Relaxed structures from a DFT study of an O vacancy near the interface of amorphous HfO2 on monolayer WSe2

They can include metastable forms and reference structures, such as a clean host or a free molecule. Learned potentials proposed many of the starting structures, and made any amorphous part.

A periodic cell (H8Hf50O103Se32W16, charge +1, net moment 1 μB), relaxed in r2SCAN+rVV10:
209
Lattice="13.1978 0 0 0 11.4296 0 0 0 20.1295" pbc="T T T"
Se 8.672 6.425 1.541
Se 2.046 0.68 1.636
Se 5.341 0.709 1.613
Se 8.688 0.69 1.554
Se 11.983 0.693 1.598
Se 0.416 3.543 1.597
Se 3.677 3.515 1.624
Se 7 3.541 1.55
Se 10.351 3.541 1.562
Se 2.049 6.412 1.618
Se 5.313 6.403 1.575
Se 11.988 6.399 1.589
Se 0.418 9.264 1.606
Se 3.673 9.304 1.627
Se 7.031 9.29 1.569
Se 10.342 9.275 1.576
W 8.68 2.601 3.208
W 7.018 5.461 3.197
W 10.319 5.454 3.22
W 5.356 8.336 3.22
W 8.677 8.326 3.221
W 7.037 11.191 3.236
W 10.322 11.176 3.249
W 2.039 2.583 3.295
W 5.364 2.619 3.263
W 11.961 2.596 3.263
W 0.399 5.446 3.27
W 3.688 5.438 3.26
W 2.059 8.319 3.287
W 11.965 8.302 3.258
W 0.406 11.159 3.295
W 3.706 11.179 3.304
Se 5.407 0.722 4.943
Se 8.678 0.715 4.903
Se 11.947 0.698 4.941
Se 3.692 3.544 4.933
Se 0.384 3.557 4.947
Se 7.058 3.574 4.867
Se 10.296 3.564 4.896
Se 2.04 6.401 4.925
Se 5.37 6.417 4.854
Se 8.659 6.412 4.87
Se 11.938 6.399 4.928
Se 3.732 9.255 4.945
Se 7.021 9.273 4.884
Se 10.308 9.265 4.916
Se 2.05 0.682 4.972
Se 0.399 9.249 4.953
H 2.939 5.772 7.099
H 6.008 6.557 7.068
O 5.447 3.469 7.269
H 8.314 7.457 7.366
H 0.386 0.423 7.495
O 1.001 2.195 7.729
O 3.582 6.114 7.736
O 0.135 10.94 7.714
O 11.035 2.534 7.77
O 6.273 6.239 7.947
Hf 5.989 1.73 8.032
O 8.216 8.062 8.116
O 4.024 1.002 8.232
O 2.759 9.448 8.205
O 8.033 1.337 8.406
O 13.043 5.146 8.475
Hf 12.714 3.262 8.561
O 1.008 7.702 8.591
Hf 5.029 4.699 8.764
O 11.88 8.744 8.902
O 10.55 6.567 8.996
O 6.041 11.229 8.995
Hf 2.415 1.938 9.058
Hf 3.005 7.575 9.092
Hf 0.652 9.7 9.084
O 3.18 3.871 9.215
O 5.013 8.681 9.216
Hf 9.918 2.087 9.27
Hf 4.074 10.545 9.263
Hf 9.915 8.5 9.352
O 8.752 3.749 9.548
Hf 12.578 6.805 9.489
Hf 6.665 7.508 9.556
O 9.852 10.853 9.623
O 5.829 2.845 9.67
O 2.094 0.028 9.824
Hf 7.844 11.271 9.873
O 4.447 6.408 10.101
O 0.773 2.872 10.212
O 7.881 9.264 10.202
O 11.557 1.273 10.305
O 11.276 3.649 10.254
O 6.525 5.298 10.296
Hf 9.85 5.243 10.506
O 1.918 6.243 10.621
O 8.675 7.017 10.723
O 2.238 9.081 10.651
O 12.985 10.565 10.924
O 8.518 1.404 11.039
Hf 7.285 3.326 11.011
O 3.177 2.144 11.12
Hf 2.268 4.282 11.065
O 13.105 7.946 11.165
O 11.487 6.064 11.348
O 10.465 8.873 11.284
O 4.395 10.727 11.317
Hf 11.076 11.035 11.36
O 6.283 7.836 11.653
Hf 12.53 2.593 11.774
Hf 1.609 10.989 11.825
Hf 5.253 5.995 11.927
O 8.805 4.385 12.064
Hf 1.705 7.705 12.105
O 6.325 1.785 12.153
Hf 8.418 8.553 12.165
O 3.738 4.714 12.324
Hf 4.4 1.236 12.355
O 0.77 4.21 12.369
O 0.732 1.256 12.642
O 6.253 4.3 12.613
O 3.732 7.776 12.582
Hf 11.698 7.598 12.668
Hf 5.125 9.286 12.676
O 11.229 1.156 12.783
O 9.268 10.586 12.822
Hf 7.674 0.508 13.127
O 1.304 9.479 13.16
O 2.946 0.131 13.287
O 11.719 3.655 13.321
O 0.436 6.998 13.56
O 9.761 8.027 13.586
O 5.649 11.236 13.559
O 8.53 2.247 13.743
O 7.071 8.977 13.681
O 11.886 9.488 13.662
O 3.739 2.439 13.938
Hf 7.878 4.255 13.921
O 7.982 6.275 14.04
Hf 13.172 4.993 14.142
O 11.412 6.14 14.146
O 5.258 6.301 14.059
Hf 10.508 2.357 14.275
Hf 1.895 1.531 14.435
Hf 4.369 4.3 14.42
O 2.751 5.486 14.621
O 4.752 8.986 14.693
O 0.666 3.088 14.823
Hf 10.234 9.995 14.819
Hf 0.349 9.421 15.035
O 6.325 3.918 15.134
O 9.587 4.237 15.145
Hf 6.626 7.54 15.121
O 7.714 11.325 15.105
Hf 9.749 6.476 15.195
O 10.177 0.623 15.316
Hf 3.48 7.215 15.264
O 1.256 11.231 15.406
Hf 5.661 10.726 15.545
O 1.999 8.501 15.756
O 10.177 8.323 15.98
O 11.944 10.319 15.996
O 11.495 2.568 16.102
O 13.131 5.161 16.162
O 2.303 2.063 16.441
O 7.942 6.787 16.435
O 5.193 7.041 16.413
O 4.272 3.914 16.503
O 6.095 1.105 16.634
O 6.69 9.318 16.582
O 4.032 11.059 16.787
Hf 8.333 0.739 16.948
O 8.16 2.812 16.893
Hf 0.249 3.189 16.896
O 12.829 7.992 16.901
Hf 6.238 3.381 17.11
O 10.206 5.799 17.11
O 2.947 6.553 17.1
Hf 11.415 0.545 17.156
O 9.642 10.559 17.171
Hf 10.102 3.688 17.293
Hf 1.975 0.131 17.383
O 0.106 1.162 17.581
Hf 1.667 7.975 17.838
Hf 10.84 8.858 17.839
Hf 12.372 6.083 17.948
O 9.988 1.645 18.02
Hf 3.235 3.093 18.063
O 6.457 5.12 18.084
O 11.912 4.049 18.184
O 1.441 3.754 18.344
Hf 8.176 6.405 18.343
Hf 4.736 6.468 18.258
O 1.395 9.933 18.27
Hf 5.097 0.479 18.412
O 7.328 0.024 18.543
O 8.872 8.339 18.6
Hf 7.094 9.407 18.562
O 5.243 2.55 18.667
O 11.781 10.513 18.704
O 3.126 1.111 18.766
O 9.01 4.545 18.945
O 0.809 6.584 18.904
O 6.464 7.48 18.91
O 3.592 8.074 18.933
H 12.728 10.398 18.914
O 11.245 7.341 18.983
O 3.645 4.936 19.136
O 5.266 10.068 19.147
H 2.721 5.246 19.24
H 4.091 8.907 19.158
H 8.498 3.969 19.53

A periodic cell (H8Hf50O103Se32W16, charge +2), relaxed in r2SCAN+rVV10:
209
Lattice="13.1978 0 0 0 11.4296 0 0 0 20.1295" pbc="T T T"
Se 8.637 0.663 1.539
Se 6.941 3.515 1.537
Se 10.304 3.512 1.547
Se 8.614 6.395 1.52
Se 1.991 0.654 1.633
Se 5.281 0.688 1.604
Se 11.936 0.673 1.598
Se 0.365 3.517 1.591
Se 3.618 3.491 1.62
Se 1.996 6.386 1.615
Se 5.252 6.374 1.573
Se 11.937 6.373 1.573
Se 0.367 9.241 1.601
Se 3.611 9.274 1.627
Se 6.967 9.263 1.566
Se 10.292 9.25 1.569
W 8.626 2.575 3.187
W 6.963 5.434 3.183
W 10.264 5.429 3.199
W 5.296 8.307 3.216
W 8.621 8.296 3.203
W 11.913 8.273 3.248
W 6.983 11.169 3.222
W 10.27 11.153 3.236
W 1.985 2.557 3.292
W 5.308 2.595 3.255
W 11.908 2.573 3.257
W 0.343 5.421 3.261
W 3.632 5.41 3.258
W 2.001 8.291 3.286
W 0.352 11.133 3.294
W 3.651 11.151 3.299
Se 5.319 6.387 4.846
Se 5.358 0.697 4.933
Se 8.624 0.692 4.886
Se 11.888 0.674 4.935
Se 0.327 3.534 4.941
Se 3.639 3.516 4.932
Se 7.009 3.546 4.85
Se 10.233 3.544 4.873
Se 1.982 6.372 4.923
Se 8.606 6.385 4.851
Se 11.878 6.371 4.916
Se 0.339 9.22 4.949
Se 3.677 9.228 4.942
Se 6.969 9.247 4.87
Se 10.251 9.238 4.898
Se 1.999 0.655 4.968
H 5.992 6.568 7.027
H 2.911 5.776 7.1
O 5.423 3.475 7.253
H 8.41 7.318 7.392
H 0.423 0.455 7.451
O 11.026 2.766 7.635
O 1.03 2.188 7.705
O 3.568 6.125 7.718
O 0.19 10.968 7.676
O 6.249 6.26 7.913
Hf 6.006 1.745 8.012
O 8.286 7.964 8.103
O 4.058 0.987 8.225
O 2.778 9.482 8.213
O 8.06 1.366 8.302
Hf 12.732 3.255 8.514
O 13.1 5.139 8.54
O 1.027 7.726 8.563
Hf 5.025 4.72 8.733
O 11.899 8.777 8.944
Hf 2.442 1.938 9.04
O 10.608 6.585 9.011
Hf 0.711 9.723 9.029
Hf 9.845 2.291 9.089
Hf 3.017 7.593 9.072
O 5.03 8.689 9.145
O 6.104 11.298 9.082
O 3.181 3.881 9.187
Hf 4.127 10.56 9.277
O 8.742 3.945 9.44
Hf 9.922 8.505 9.361
O 9.848 10.79 9.425
Hf 12.631 6.823 9.512
Hf 6.668 7.541 9.506
O 5.861 2.889 9.641
O 2.171 0.037 9.868
Hf 7.944 11.331 9.887
O 11.623 1.351 9.962
O 4.419 6.422 10.102
O 7.841 9.259 10.104
O 0.805 2.86 10.183
O 11.266 3.686 10.249
O 6.538 5.362 10.279
Hf 9.909 5.299 10.52
O 1.873 6.256 10.603
O 2.279 9.078 10.662
O 8.608 1.636 10.809
O 8.754 7.072 10.777
O 13.007 10.617 10.818
Hf 7.332 3.385 10.953
Hf 2.275 4.297 11.028
Hf 11.139 11.173 11.019
O 3.213 2.191 11.098
O 13.113 8.022 11.191
O 4.545 10.711 11.324
O 11.55 6.112 11.362
O 10.443 9.021 11.353
O 6.265 7.881 11.617
Hf 12.54 2.621 11.678
Hf 1.577 10.949 11.842
Hf 5.277 6.005 11.901
O 8.828 4.413 12.045
O 8.425 10.745 12.05
O 6.372 1.741 12.081
Hf 1.712 7.694 12.115
Hf 8.379 8.612 12.13
Hf 4.402 1.247 12.317
O 0.742 4.183 12.314
O 3.76 4.725 12.284
O 11.136 1.155 12.527
O 0.685 1.229 12.614
O 6.284 4.293 12.591
O 3.73 7.756 12.649
Hf 11.706 7.691 12.664
Hf 5.088 9.264 12.722
O 2.947 0.138 13.217
O 11.662 3.629 13.242
O 1.338 9.445 13.178
Hf 7.564 0.609 13.284
O 0.432 6.931 13.517
O 7.022 9.003 13.646
O 5.608 11.288 13.633
O 9.679 8.343 13.736
O 8.572 2.277 13.759
O 3.754 2.429 13.911
Hf 7.927 4.309 13.902
O 12.019 9.369 13.864
Hf 13.069 4.982 14.046
O 5.345 6.31 14.035
O 11.313 6.214 14.077
O 8.062 6.318 14.083
Hf 10.545 2.278 14.206
Hf 1.879 1.534 14.397
Hf 4.415 4.284 14.371
O 2.827 5.461 14.591
O 0.615 3.065 14.749
O 4.795 8.991 14.739
O 10.432 0.448 15.076
O 6.376 3.872 15.102
Hf 6.661 7.584 15.129
Hf 10.423 9.822 15.063
O 9.61 4.255 15.18
Hf 3.556 7.189 15.235
Hf 0.464 9.328 15.163
O 7.697 11.392 15.186
Hf 9.765 6.466 15.317
O 1.267 11.253 15.393
Hf 5.611 10.736 15.617
O 2.253 8.603 15.754
O 13.018 5.106 16.04
O 11.447 2.507 16.072
O 12.082 10.183 16.246
O 10.383 8.187 16.259
O 2.273 2.082 16.397
O 5.246 7.017 16.404
O 4.296 3.905 16.467
O 7.969 6.913 16.49
O 6.075 1.098 16.733
O 0.005 7.779 16.653
O 6.659 9.359 16.658
Hf 0.222 3.185 16.825
O 4.008 11.091 16.829
O 8.148 2.763 16.907
O 9.623 10.562 17.047
Hf 11.44 0.539 17.105
Hf 8.265 0.708 17.094
Hf 6.226 3.338 17.084
O 2.986 6.491 17.057
O 10.091 5.761 17.222
Hf 10.09 3.661 17.305
Hf 1.939 0.139 17.367
O 0.085 1.177 17.582
Hf 12.463 6.135 17.826
Hf 1.759 7.944 17.809
O 9.976 1.582 17.999
Hf 3.198 3.119 18.011
O 6.485 5.092 18.039
O 11.915 4.072 18.104
Hf 10.586 8.947 18.148
O 1.415 3.827 18.23
Hf 4.728 6.397 18.229
O 1.396 9.905 18.189
Hf 8.14 6.336 18.375
Hf 5.025 0.518 18.491
O 5.201 2.582 18.671
Hf 6.925 9.361 18.671
O 7.295 11.408 18.663
O 3.067 1.158 18.759
O 8.775 8.355 18.787
O 11.59 10.645 18.838
O 0.841 6.565 18.869
O 6.415 7.414 18.942
O 11.395 7.41 18.916
O 3.632 7.999 18.943
O 8.963 4.467 18.974
O 3.615 4.908 19.141
H 4.092 8.845 19.196
O 5.146 10.075 19.196
H 12.502 10.531 19.151
H 2.7 5.242 19.253
H 8.453 3.888 19.557

A periodic cell (H8Hf50O103Se32W16, charge +2), relaxed in r2SCAN+rVV10:
209
Lattice="13.1978 0 0 0 11.4296 0 0 0 20.1295" pbc="T T T"
Se 8.689 6.398 1.537
Se 2.071 0.646 1.636
Se 5.363 0.678 1.624
Se 8.703 0.655 1.556
Se 12.003 0.659 1.593
Se 0.436 3.515 1.59
Se 3.698 3.487 1.624
Se 7.019 3.512 1.552
Se 10.368 3.512 1.555
Se 2.073 6.386 1.622
Se 5.334 6.378 1.584
Se 12.009 6.372 1.588
Se 0.441 9.232 1.608
Se 10.361 9.242 1.58
Se 3.699 9.274 1.639
Se 7.048 9.261 1.585
W 8.702 2.568 3.204
W 7.043 5.432 3.2
W 10.336 5.426 3.214
W 5.375 8.304 3.237
W 8.7 8.29 3.227
W 10.342 11.145 3.248
W 7.059 11.164 3.249
W 2.055 2.552 3.29
W 5.383 2.591 3.266
W 11.98 2.566 3.254
W 0.419 5.417 3.267
W 3.709 5.407 3.264
W 2.08 8.29 3.293
W 11.987 8.272 3.261
W 0.426 11.129 3.293
W 3.727 11.149 3.314
Se 8.706 0.689 4.905
Se 11.966 0.671 4.933
Se 0.399 3.528 4.938
Se 3.702 3.512 4.929
Se 7.085 3.541 4.864
Se 10.318 3.536 4.888
Se 2.058 6.368 4.927
Se 5.396 6.379 4.862
Se 8.685 6.378 4.877
Se 11.956 6.366 4.925
Se 7.049 9.24 4.897
Se 10.331 9.235 4.919
Se 2.065 0.655 4.973
Se 5.427 0.7 4.954
Se 0.418 9.221 4.955
Se 3.749 9.226 4.956
H 3.061 5.867 7.013
H 6.169 6.511 7.029
O 5.439 3.502 7.229
H 0.368 0.414 7.452
O 1.01 2.216 7.69
O 3.639 6.145 7.74
H 7.6 9.218 7.68
O 0.107 10.949 7.718
O 11.038 2.5 7.751
Hf 5.969 1.739 7.945
O 6.398 6.247 7.938
O 4.006 1.043 8.198
O 2.739 9.451 8.187
O 8.025 1.306 8.312
Hf 12.715 3.25 8.512
O 13.016 5.141 8.477
O 1.014 7.69 8.591
O 7.875 9.011 8.591
Hf 5.04 4.69 8.74
O 11.915 8.729 8.878
O 5.998 11.213 8.857
Hf 2.405 1.956 9.037
O 10.499 6.576 8.997
Hf 3.002 7.582 9.098
Hf 0.672 9.71 9.069
Hf 9.878 2.092 9.232
O 3.197 3.884 9.21
Hf 4.037 10.579 9.23
Hf 9.984 8.544 9.323
O 4.97 8.722 9.263
O 8.717 3.733 9.497
Hf 12.585 6.803 9.479
O 5.847 2.837 9.612
Hf 6.506 7.435 9.598
O 9.772 10.657 9.678
Hf 7.808 11.204 9.703
O 2.077 0.04 9.784
O 4.53 6.448 10.067
O 0.736 2.857 10.179
O 11.226 3.635 10.224
O 11.446 1.228 10.314
O 6.529 5.282 10.304
Hf 9.887 5.173 10.445
O 8.501 7.443 10.483
O 1.982 6.239 10.609
O 2.22 9.082 10.637
O 8.47 1.331 10.899
O 13.002 10.559 10.925
Hf 7.269 3.299 10.987
O 3.164 2.152 11.104
Hf 2.263 4.265 11.063
O 13.12 7.896 11.164
O 11.447 6.057 11.329
O 10.493 8.841 11.266
O 4.319 10.756 11.289
Hf 11.103 10.998 11.416
O 7.242 10.291 11.47
O 6.314 7.79 11.681
Hf 12.547 2.545 11.783
Hf 1.663 10.969 11.812
O 8.772 4.467 11.994
Hf 5.244 5.97 11.969
O 6.33 1.737 12.093
Hf 1.735 7.697 12.107
Hf 8.441 8.641 12.23
Hf 4.395 1.244 12.346
O 0.758 4.187 12.348
O 3.723 4.712 12.315
O 3.777 7.778 12.51
O 0.761 1.248 12.616
O 6.238 4.252 12.6
Hf 5.195 9.307 12.615
Hf 11.718 7.562 12.682
O 11.293 1.108 12.814
O 9.385 10.571 12.903
Hf 7.671 0.427 13.039
O 1.33 9.466 13.15
O 2.954 0.134 13.291
O 11.721 3.618 13.298
O 0.456 6.963 13.543
O 5.64 11.227 13.527
O 8.558 2.213 13.602
O 9.756 7.977 13.574
O 7.107 8.943 13.748
O 11.904 9.438 13.659
O 3.741 2.437 13.929
Hf 7.879 4.207 13.9
Hf 13.183 4.968 14.147
O 11.424 6.103 14.142
O 7.975 6.216 14.069
O 5.251 6.266 14.07
Hf 10.508 2.331 14.272
Hf 1.903 1.517 14.44
Hf 4.362 4.283 14.453
O 2.747 5.483 14.621
O 4.761 8.969 14.636
O 0.666 3.068 14.814
Hf 10.255 9.99 14.861
Hf 0.367 9.418 15.026
O 7.701 11.343 15.04
O 6.336 3.892 15.124
O 9.587 4.181 15.11
Hf 6.635 7.506 15.136
Hf 9.752 6.432 15.199
O 10.152 0.625 15.339
Hf 3.482 7.211 15.275
O 1.279 11.217 15.4
Hf 5.658 10.703 15.518
O 1.999 8.487 15.761
O 10.225 8.277 15.974
O 11.98 10.346 15.962
O 11.506 2.545 16.1
O 13.14 5.138 16.163
O 2.312 2.052 16.44
O 5.19 7.051 16.424
O 4.284 3.9 16.508
O 7.967 6.789 16.452
O 6.106 1.078 16.62
O 6.694 9.317 16.573
O 4.04 11.036 16.774
Hf 8.337 0.71 16.909
O 8.171 2.779 16.865
Hf 0.26 3.163 16.898
O 12.829 7.979 16.929
Hf 6.256 3.361 17.108
O 10.222 5.74 17.085
O 2.949 6.54 17.104
O 9.655 10.508 17.117
Hf 11.425 0.524 17.169
Hf 10.113 3.646 17.299
Hf 1.99 0.11 17.384
O 0.117 1.14 17.582
Hf 1.662 7.957 17.849
Hf 10.837 8.807 17.853
O 9.984 1.606 18.02
Hf 12.383 6.044 17.956
Hf 3.245 3.073 18.072
O 6.464 5.105 18.07
O 11.923 4.01 18.189
O 1.451 3.734 18.344
Hf 4.738 6.456 18.267
O 1.401 9.918 18.273
Hf 5.115 0.457 18.397
Hf 8.18 6.384 18.361
O 7.349 11.427 18.522
O 8.875 8.324 18.608
Hf 7.095 9.39 18.555
O 5.262 2.527 18.658
O 11.783 10.471 18.691
O 3.143 1.091 18.759
O 9.011 4.513 18.938
O 0.811 6.561 18.915
O 6.471 7.457 18.916
O 3.593 8.056 18.943
H 12.732 10.36 18.902
O 11.213 7.27 18.979
O 3.657 4.916 19.139
O 5.275 10.052 19.147
H 4.089 8.889 19.17
H 2.734 5.225 19.253
H 8.516 3.941 19.542

A periodic cell (H8Hf50O103Se32W16), relaxed in r2SCAN+rVV10:
209
Lattice="13.1978 0 0 0 11.4296 0 0 0 20.1295" pbc="T T T"
Se 8.674 0.672 1.549
Se 6.989 3.522 1.538
Se 8.661 6.41 1.532
Se 2.031 0.662 1.624
Se 5.33 0.692 1.602
Se 11.968 0.676 1.592
Se 0.4 3.523 1.586
Se 3.664 3.495 1.608
Se 10.337 3.521 1.553
Se 2.033 6.395 1.6
Se 5.302 6.388 1.558
Se 11.972 6.383 1.575
Se 0.401 9.248 1.594
Se 3.66 9.288 1.611
Se 7.019 9.274 1.559
Se 10.327 9.259 1.569
W 8.667 2.584 3.201
W 3.673 5.42 3.24
W 7.003 5.442 3.182
W 10.307 5.434 3.209
W 5.342 8.319 3.205
W 8.663 8.309 3.214
W 11.951 8.284 3.248
W 7.021 11.173 3.229
W 10.309 11.158 3.244
W 2.026 2.564 3.282
W 5.352 2.6 3.252
W 11.949 2.578 3.257
W 0.385 5.428 3.255
W 2.044 8.301 3.27
W 0.392 11.141 3.286
W 3.693 11.162 3.29
Se 5.351 6.398 4.832
Se 5.389 0.704 4.931
Se 8.661 0.698 4.897
Se 11.935 0.679 4.936
Se 0.376 3.539 4.937
Se 3.681 3.53 4.92
Se 10.284 3.546 4.892
Se 7.041 3.559 4.857
Se 2.028 6.383 4.908
Se 8.644 6.389 4.854
Se 11.927 6.38 4.917
Se 0.388 9.229 4.942
Se 3.717 9.237 4.929
Se 10.296 9.246 4.909
Se 7.004 9.253 4.877
Se 2.039 0.664 4.962
H 5.837 6.685 7.064
H 2.844 5.716 7.151
O 5.459 3.433 7.269
H 8.445 7.226 7.302
H 0.368 0.38 7.527
O 3.543 6.096 7.699
O 0.133 10.879 7.695
O 0.944 2.103 7.759
O 10.992 2.499 7.821
O 6.155 6.319 7.904
O 8.357 7.874 8.017
Hf 5.968 1.726 8.112
O 2.828 9.38 8.174
O 4.026 0.957 8.261
O 7.969 1.372 8.482
O 13.077 5.071 8.478
O 1.026 7.692 8.539
Hf 12.691 3.191 8.615
Hf 5 4.711 8.725
O 11.924 8.685 8.919
O 10.659 6.455 9.021
O 6.028 11.155 9.014
Hf 2.397 1.89 9.069
O 3.174 3.792 9.135
Hf 2.976 7.524 9.117
Hf 0.649 9.677 9.103
Hf 9.929 2.015 9.349
Hf 9.995 8.328 9.332
Hf 4.067 10.478 9.279
O 4.994 8.521 9.352
Hf 6.822 7.487 9.507
O 8.777 3.748 9.587
Hf 12.711 6.724 9.551
O 5.806 2.914 9.711
O 9.872 11.158 9.708
O 2.087 11.391 9.776
Hf 7.815 11.235 9.93
O 8.033 9.232 9.993
O 0.841 2.923 10.228
O 6.481 5.477 10.193
O 4.059 6.033 10.216
O 11.73 1.327 10.292
O 11.303 3.647 10.315
Hf 9.912 5.201 10.569
O 1.619 6.248 10.592
O 2.247 9.033 10.611
O 8.762 7.028 10.694
O 13.06 10.584 10.931
Hf 7.313 3.32 11.015
Hf 2.35 4.376 10.986
O 8.439 1.461 11.102
O 3.178 2.063 11.102
O 13.098 8.027 11.198
O 10.48 8.959 11.241
O 4.243 10.732 11.349
O 11.553 6.072 11.39
Hf 11.161 11.089 11.358
O 6.357 7.834 11.605
Hf 12.634 2.638 11.808
Hf 1.716 11.003 11.823
Hf 5.215 6.036 11.896
O 8.846 4.37 12.097
Hf 1.692 7.739 12.127
Hf 8.418 8.725 12.098
O 6.297 1.875 12.241
Hf 4.395 1.268 12.406
O 0.869 4.239 12.376
O 3.747 4.654 12.383
O 6.322 4.41 12.522
O 3.778 7.76 12.467
Hf 5.21 9.324 12.601
O 0.779 1.249 12.651
Hf 11.679 7.647 12.669
O 11.274 1.214 12.762
O 9.36 10.646 12.879
Hf 7.656 0.494 13.069
O 1.36 9.503 13.157
O 11.781 3.696 13.342
O 2.968 0.147 13.365
O 9.739 8.052 13.543
O 5.652 11.242 13.532
O 0.432 7.09 13.611
O 7.112 8.962 13.695
O 11.903 9.523 13.668
O 8.559 2.246 13.761
Hf 7.858 4.221 13.922
O 3.715 2.453 13.979
Hf 0.034 5.036 14.134
O 7.974 6.23 14.08
O 5.221 6.293 14.054
O 11.434 6.178 14.154
Hf 10.528 2.387 14.251
Hf 4.283 4.339 14.429
Hf 1.887 1.524 14.46
O 2.672 5.564 14.602
O 4.765 8.988 14.624
O 0.697 3.121 14.837
Hf 10.222 10.022 14.8
Hf 0.334 9.403 15.049
O 6.249 3.88 15.072
O 9.603 4.253 15.136
Hf 6.628 7.527 15.076
O 7.712 11.322 15.085
Hf 9.747 6.488 15.161
O 10.202 0.651 15.311
Hf 3.48 7.266 15.259
O 1.224 11.234 15.434
Hf 5.652 10.723 15.51
O 2.04 8.571 15.778
O 10.179 8.334 15.956
O 11.933 10.314 16.023
O 11.509 2.589 16.099
O 13.149 5.181 16.159
O 7.943 6.842 16.43
O 5.188 7.082 16.398
O 2.298 2.07 16.471
O 4.231 3.967 16.525
O 6.079 1.125 16.594
O 6.668 9.332 16.566
O 12.876 8.012 16.849
O 4.026 11.06 16.774
Hf 8.317 0.765 16.898
O 8.139 2.847 16.856
Hf 0.248 3.211 16.897
Hf 11.406 0.572 17.143
Hf 6.208 3.385 17.062
O 10.192 5.826 17.102
O 2.947 6.573 17.087
O 9.617 10.583 17.153
Hf 10.098 3.711 17.263
Hf 1.96 0.134 17.395
O 0.096 1.179 17.594
Hf 1.678 7.998 17.838
Hf 10.819 8.896 17.807
Hf 12.372 6.113 17.913
O 9.969 1.675 17.993
O 6.458 5.127 18.039
Hf 3.223 3.101 18.081
O 11.904 4.087 18.171
Hf 4.743 6.47 18.228
Hf 8.178 6.419 18.314
O 1.397 9.945 18.312
Hf 5.096 0.483 18.379
O 1.431 3.76 18.367
O 7.316 0.042 18.5
Hf 7.093 9.42 18.523
O 5.245 2.554 18.642
O 8.875 8.358 18.598
O 11.744 10.545 18.711
O 3.13 1.109 18.774
O 9.004 4.555 18.927
O 0.803 6.604 18.889
O 6.465 7.489 18.893
O 3.608 8.077 18.929
H 12.686 10.429 18.935
O 11.269 7.393 18.951
O 3.643 4.955 19.141
H 4.112 8.908 19.15
O 5.275 10.081 19.145
H 2.721 5.269 19.24
H 8.47 3.969 19.481
